Computed values

| compound | system | method | remark | binding energy E<sub>b</sub> of the oxygen 1s level with respect to the vacuum level on a scale anchored to one measured peak [eV] | O 1s chemical shift referenced to the substrate's own O 1s line [eV] | initial-state component of the O 1s binding energy shift with respect to the substrate line [eV] | final-state term of ΔE<sub>B</sub>(O 1s) relative to the substrate peak [eV] |
|---|---|---|---|---|---|---|---|
| α-cristobalite SiO2(101) with 2.4 OSiMe3 and 2.4 OH per nm² | surface O atom (bonded to 2 Si; 2.7 Å below the surface's top heavy atom; one of 4 alike) | r2SCAN ΔSCF on r2SCAN+rVV10 geometries | its lab check passed, but had no case like this; one of several forms of this termination | 536.72 | -0.55 | -0.41 | -0.14 |